Simulation summary

Task: estimate the PBEsol result for a substitutional Sn impurity at the S site (Sn_S) in tetragonal Cu3AsS4 (1 out of 16).
Answer: substitutional energy 1.06 eV

Task: estimate the r2SCAN+SOC result for a substitutional W impurity at the Nb site (W_Nb) (14-fold site) in Ti2Nb5Mo intermetallic (I4/mmm) (1 out of 20) (remark: doubtful: it includes the strain energy of another functional's geometry).
Answer: substitutional energy 0.04 eV

Q: What does r2SCAN+D3(BJ) give for a substitutional O impurity at the N site (O_N) in Ca4N2ClI (R-3m) (1 out of 8)?
A: The substitutional energy is -2.32 eV.

Q: What does HSE06 give for a substitutional Bi impurity at the Pd site (Bi_Pd) in VPd3 intermetallic (Pm-3m) (1 out of 24) (remark: doubtful: it includes the strain energy of another functional's geometry)?
A: The substitutional energy is -2.49 eV.

Q: What does PET-OMat-S (machine-learned potential) give for Ag substituting for Ir (site 1 of 2) in RuIr2Co (I-4m2) (1 in 16)?
A: The substitutional energy is 1.94 eV.

Task: estimate the GAM result for a substitutional Pt impurity at the Ti site (Pt_Ti) in MoSi2-type Ti2Pd (I4/mmm) (1 out of 18) (remark: doubtful: it includes the strain energy of another functional's geometry).
Answer: substitutional energy -0.06 eV

Q: What does r2SCAN+SOC give for a substitutional Cd impurity at the Hg site (Cd_Hg) in rubidium sodium mercury fluoride Rb2NaHgF6 (Fm-3m) (1 out of 4) (remark: doubtful: it includes the strain energy of another functional's geometry)?
A: The substitutional energy is -2.33 eV.

Task: estimate the r2SCAN+D3(BJ) result for Sb substituting for S (site 3 of 3) in ZrPtS3Se (P3m1) (1 in 12).
Answer: substitutional energy 3.09 eV

Task: estimate the PBEsol result for Zn substituting for Co in SrCo2PAs (I4mm) (1 in 10).
Answer: substitutional energy 1.22 eV

Task: estimate the PET-OMat-S (machine-learned potential) result for a substitutional Ge impurity at the Si site (Ge_Si) (site 3 of 3) in calcium rhodium platinum silicide Ca2RhPt3Si4 (C222) (1 out of 12).
Answer: substitutional energy 0.44 eV

Task: estimate the r2SCAN result for As substituting for Si in Ti2RhSi2 (P4/mbm) (1 in 12).
Answer: substitutional energy 0.31 eV

Q: What does PBEsol give for a substitutional Ge impurity at the As site (Ge_As) in rock salt InAs (1 out of 16)?
A: The substitutional energy is 0.52 eV.

Q: What does HSE06 give for a substitutional La impurity at the Y site (La_Y) (next to 2 Au and 4 Se) in yttrium gold selenide Y5AuSe4 (I4/m) (1 out of 20)?
A: The substitutional energy is -0.08 eV.

Task: estimate the r2SCAN result for Rh substituting for Ir in A15 Ti3Ir (Pm-3n) (1 in 8).
Answer: substitutional energy 0.76 eV

Task: estimate the HSE06 result for a substitutional S impurity at the O site (S_O) in barium lanthanum tantalum oxide Ba2LaTaO6 (R-3) (1 out of 18) (remark: doubtful).
Answer: substitutional energy 2.56 eV

Task: estimate the PBEsol result for Pt substituting for Ni in NiAl3 (Pnma) (1 in 8).
Answer: substitutional energy -0.88 eV

Task: estimate the MACE-MPA-0 (machine-learned potential) result for a substitutional In impurity at the Pt site (In_Pt) (next to 6 Se) in a sheet of Pt2SSe3 (1 out of 12).
Answer: substitutional energy 0.19 eV

Task: estimate the HSE06 result for a substitutional Li impurity at the Cd site (Li_Cd) (site 7 of 7) in Cd7Se5Te2 (R3m) (1 out of 21) (remark: doubtful: it includes the strain energy of another functional's geometry).
Answer: substitutional energy 0.28 eV

Task: estimate the TM result for a substitutional Sb impurity at the Rh site (Sb_Rh) in L12 TiRh3 (1 out of 24) (remark: doubtful: it includes the strain energy of another functional's geometry).
Answer: substitutional energy -1.12 eV

Task: estimate the PBEsol result for a substitutional Ir impurity at the Co site (Ir_Co) in olivine CoPO4 (1 out of 8) (remark: not the ground state).
Answer: substitutional energy 0.59 eV

Task: estimate the PBEsol result for Ni substituting for Al in NiAs-type AlP (P63/mmc) (1 in 18).
Answer: substitutional energy 0.79 eV

Q: What does PBEsol give for a substitutional Zn impurity at the Al site (Zn_Al) in ZrAgAl intermetallic (P63/mmc) (1 out of 12)?
A: The substitutional energy is 0.32 eV.

Task: estimate the PBEsol result for a substitutional N impurity at the O site (N_O) (site 1 of 3) in strontium calcium aluminum oxide SrCaAl4O8 (Imm2) (1 out of 24).
Answer: substitutional energy 5.50 eV

Q: What does PBEsol give for a substitutional Zr impurity at the Hf site (Zr_Hf) (site 3 of 3) in Hf3Ti3C2N4 (P3m1) (1 out of 12)?
A: The substitutional energy is 0.14 eV.